rhombohedral YMg2Pt4Al (#166) by r2SCAN meta-GGA → CIE L* 85, CIELAB a* (+ red, − green) 1, colour coordinate b* 9, chroma (C*_ab) 9
YPd9Al2 (P4/mmm) by r2SCAN meta-GGA → ρλ product along the least favorable axis 18.3 ×10⁻¹⁶ Ω m²
K3ZnNi2F9 (P-3m1) by HSE06 hybrid DFT → largest sphere-integrated Ni moment magnitude 1.75 μ_B
monoclinic Na2NiV2O4F6·2H2O (#14) by HSE06 hybrid DFT → calculated VBM–CBM gap 4.13 eV
C10H10Cl2N2 (P-1) by r2SCAN+rVV10 shifted to the HSE06 gap → refractive index at 35° from [001] at a wavelength of 589 nm 1.54, n(589 nm) at 27° from the a axis 1.85, refractive index n along [010] at λ = 589 nm 2.02
rhombohedral CaGa2P2 (#166) by r2SCAN meta-GGA → heat of formation -0.81 eV per atom
orthorhombic Fe5Ir (#65) by r2SCAN meta-GGA → heat of formation -0.12 eV per atom
tetragonal Rb4V3F10 (#139) by HSE06 hybrid DFT → calculated VBM–CBM gap 3.62 eV